| crystal | system | theory | result | observed |
|---|---|---|---|---|
| FeB-type NiY | (001) surface plane, 8.2 Å film | GGA-PBEsol | density of states N(E) averaged over approximately EF ± 0.2 eV 0.761 states/eV per atom | - |
| fcc nickel | (111) surface plane, 8.1 Å film | GGA-PBE | vacuum work function 5.07 eV | work function 5.22 eV (fcc, single crystal, (111) face, thermionic emission) |